Simulation summary

compound	case	method	remark	bond dissociation energy at 0 K [eV]
the gas-phase dissociation GaCl3(NHMe2) → GaCl3 + HNMe2	-	PBE0-D3(BJ)//ωB97X-D3(BJ)	not checked against measurements	1.60
gas-phase dissociation HNEt2 → CH3CH2NHCH2 + CH3	parent molecule: diethylamine	B2GP-PLYP-D3(BJ)//ωB97X-D3(BJ)	not checked against measurements	3.35
the gas-phase dissociation GeH3Me → GeH3 + CH3	-	ωB97M-V//ωB97X-D3(BJ)	not checked against measurements	3.31
gas-phase dissociation BMe3(AsH3) → BMe2(AsH3) + CH3	-	ωB97M-V//ωB97X-D3(BJ)	not checked against measurements	4.11
gas-phase dissociation Ir(CO)(PMe3) → Ir(CO) + PMe3	-	B2GP-PLYP-D3(BJ)//ωB97X-D3(BJ)	not checked against measurements	2.51
gas-phase dissociation InCl2(NEtMe) → InCl2 + NEtMe	-	B2GP-PLYP-D3(BJ)//ωB97X-D3(BJ)	not checked against measurements	2.41
the gas-phase dissociation AsFBr → AsF + Br	-	r²SCAN-D4//ωB97X-D3(BJ)	not checked against measurements	2.87
gas-phase dissociation Ta(NEt)Cl3 → Ta(NEt)Cl2 + Cl	-	r²SCAN-D4//ωB97X-D3(BJ)	not checked against measurements	4.95
gas-phase dissociation ScEtCl2 → ScEtCl + Cl	-	r²SCAN-D4//ωB97X-D3(BJ)	not checked against measurements	5.42
TiOBr2 → TiBr2 + O (gas phase)	-	PBE0-D3(BJ)//ωB97X-D3(BJ)	not checked against measurements	6.27
Rh–CO bond cleavage in gas-phase Rh(CO)	-	CCSD(T)//ωB97X-D3(BJ)	not checked against measurements; a ground state's spin is unsure; an atom's spin-orbit lowering may be too small	2.14
the gas-phase dissociation SeCl(OMe) → Se(OMe) + Cl	-	CCSD(T)//ωB97X-D3(BJ)	not checked against measurements	2.62
unimolecular gas-phase decomposition of MgH(OH) to MgH + OH	-	r²SCAN-D4//ωB97X-D3(BJ)	not checked against measurements	4.55
the gas-phase dissociation SiHFBr2 → SiHBr2 + F	-	ωB97M-V//ωB97X-D3(BJ)	not checked against measurements	6.52
gas-phase dissociation Nb(NtBu)(NEt2)3 → Nb(NtBu)(NEt2)2 + NEt2	-	PBE0-D3(BJ)//ωB97X-D3(BJ)	not checked against measurements	3.47
Sn–NH2 bond cleavage in gas-phase Sn(NH2)	-	ωB97M-V//ωB97X-D3(BJ)	not checked against measurements; an atom's spin-orbit lowering may be too small	3.02
Ti–NH3 bond cleavage in gas-phase Ti(NH3)	-	r²SCAN-D4//ωB97X-D3(BJ)	not checked against measurements; a ground state's spin is unsure	0.96
TiH2Cl → TiHCl + H (gas phase)	-	CCSD(T)//ωB97X-D3(BJ)	not checked against measurements	2.62
MnO(OH)2 → Mn(OH)2 + O (gas phase)	-	ωB97M-V//ωB97X-D3(BJ)	not checked against measurements; the double hybrid and the other functionals disagree	2.87
gas-phase dissociation TeCl(OiPr) → TeCl + OiPr	-	CCSD(T)//ωB97X-D3(BJ)	not checked against measurements	2.41
VO2Br → VOBr + O (gas phase)	-	r²SCAN-D4//ωB97X-D3(BJ)	not checked against measurements	5.99
the gas-phase dissociation Al(O2CH)3 → Al(O2CH)2 + O2CH	-	CCSD(T)//ωB97X-D3(BJ)	not checked against measurements	6.15
unimolecular gas-phase decomposition of Rh(SiH3)(CO) to Rh(SiH3) + CO	-	CCSD(T)//ωB97X-D3(BJ)	not checked against measurements; some of this molecule's thresholds have a large triples correction	2.27
gas-phase dissociation Ir(OMe)3 → Ir(OMe)2 + OCH3	-	ωB97M-V//ωB97X-D3(BJ)	not checked against measurements; a ground state's spin is unsure	2.68
the gas-phase dissociation HfFCl3 → HfFCl2 + Cl	-	r²SCAN-D4//ωB97X-D3(BJ)	not checked against measurements	5.26
gas-phase dissociation Mo(PhEt)(CO)2 → Mo(PhEt)(CO) + CO	PhEt: ethylbenzene	ωB97M-V//ωB97X-D3(BJ)	not checked against measurements; far from the other functionals	1.88
GeOCl2 → GeOCl + Cl (gas phase)	-	PBE0-D3(BJ)//ωB97X-D3(BJ)	not checked against measurements	3.27
gas-phase dissociation AuMe(PF3) → Au(PF3) + CH3	-	ωB97M-V//ωB97X-D3(BJ)	not checked against measurements	3.33
gas-phase dissociation AgMe → Ag + CH3	-	PBE0-D3(BJ)//ωB97X-D3(BJ)	not checked against measurements	1.73
C2F5CN → CF2CF2CN + F (gas phase)	parent molecule: pentafluoropropionitrile	ωB97M-V//ωB97X-D3(BJ)	not checked against measurements	5.35
GeClI3 → GeI3 + Cl (gas phase)	-	ωB97M-V//ωB97X-D3(BJ)	not checked against measurements	3.51
gas-phase dissociation Ir(allyl)(CO)3 → Ir(CO)3 + allyl	-	r²SCAN-D4//ωB97X-D3(BJ)	not checked against measurements	2.62